Simulation summary

At the r2SCAN level, Ba2RhPd [R3m, No. 160] (+2.25% [1-100] uniaxial strain, lateral dimensions fixed) (remark: without LO-TO splitting) shows a highest optical phonon frequency at Γ of 196 cm-1.

According to r2SCAN, Au2AlGaS4 [I-4] has a crystallographic density Dx of 6.123 g/cm^3, a mean NN distance of 2.331 Å, a cell parameter a of 5.637 Å, a unit-cell parameter c of 10.56 Å and a mean bond length between the Au site and its 4 nearest neighbours of 2.514 Å.

At the rSCAN level, Hf2TaRu [P4/mmm, No. 123] shows a mean density of states in a window of roughly ±0.2 eV centred on EF of 0.841 states/eV per atom and an average electron speed at the Fermi level of 4.456 10⁵ m/s.

According to HSE06, Ni2CuAl3 [Cmmm, No. 65] (remark: without LO-TO splitting) has a highest optical phonon frequency at Γ of 338 cm-1.

At the r2SCAN level, FrCsAt2 [P4/mmm, No. 123] (-0.8% isotropic strain within the (001) plane) shows a wavenumber of the lowest-lying optical phonon at the Brillouin zone centre (negative if imaginary) of 30.37 cm-1, a direction-averaged optical dielectric constant of 3.476, a n_avg (long-wavelength limit, mean over directions) of 1.864 and an optical anisotropy Δn (ne − no) of 0.001.

According to HSE06, Ag2ZnTiS4 [I-4, No. 82] has a calculated band gap of 2.1 eV.

At the HSE06 level, Zn5S3Te2 [Imm2, No. 44] shows a calculated band gap of 1.7 eV.

According to PBEsol, Ga7P2N2Sb3 [R3m, No. 160] has a calculated band gap of 0.0 eV.

According to r2SCAN, ScMnPb [P63/mmc, No. 194] has a mean density of states in a window of roughly ±0.4 eV centred on EF of 0.806 states/eV per atom, a spin polarization near the Fermi level of -39.21 %, a shear modulus (VRH average) of 36.82 GPa, a Hill-averaged Young's modulus of 93.20 GPa, a single-crystal elastic constant C11 of 125.1 GPa and a single-crystal elastic constant C12 of 67.80 GPa.

At the PBEsol level, Ir2CuAl4 [R-3m, No. 166] ([1-100]–[11-20] shear strain: +0.75%) shows a wavenumber of the lowest-lying optical phonon at the Brillouin zone centre (negative if imaginary) of 69.74 cm-1.

At the r2SCAN level, Ge4C [R3m, No. 160] (+2% isotropic strain within the (0001) plane) shows a mean density of states in a window of roughly ±0.2 eV centred on EF of 0.091 states/eV per atom, an E_strained − E_unstrained of 8.857 meV per atom and an average in-plane stress (tensile positive) of 3.719 GPa.

At the HISS level, Zr2Rh6B [Fm-3m] shows a mean atomic volume of 14 Å3/atom.

At the AM05+SOC level, VCu [Pm-3m, No. 221] shows a mean density of states in a window of roughly ±0.2 eV centred on EF of 1.072 states/eV per atom.

At the optB86b-vdW level, HfTa2V3N6 [P-6m2, No. 187] shows a mean density of states in a window of roughly ±0.4 eV centred on EF of 0.381 states/eV per atom.

At the r²SCAN+D3(BJ) level, MgAcGeBr [R-3m, No. 166] (at 1.5 GPa) shows a wavenumber of the lowest-lying optical phonon at the Brillouin zone centre (negative if imaginary) of 40.39 cm-1.

In experiments on SiC (4H, P63mc), the band gap is 3.3 eV. According to HLE17, SiC [Imm2, No. 44] has a calculated band gap of 1.3 eV.